DFT results

Calculations on CeMg2Ni9 [R-3m] with r²SCAN yield a maximum local moment m_max of 0.41 μB, a spontaneous magnetization of 0.19 T and a magnitude of the spin polarization at the Fermi level of 55 %.
With r2SCANh, we obtain for orthorhombic Sr24SnGe7O40 [No. 44] a formation enthalpy of -2.7 eV per atom.